Simulation summary

At the MACE-MPA-0 (machine-learned potential) level, cadmium zinc tungsten arsenide (CdZn₂WAs₄) in I4̄2m shows a cell volume per atom of 24.9 Å^3/atom.